WC-type niobium nitride (P-6m2, no. 187), Bi on the Nb site, Bi doping level: 12.5% by DFT-PBEsol => unit-cell edge length a 2.980 angstrom, cell parameter along the c axis 2.921 angstrom, average bond length at the dopant site (6 nearest neighbors) 2.424 angstrom, volumetric strain based on volume per atom 5.405 %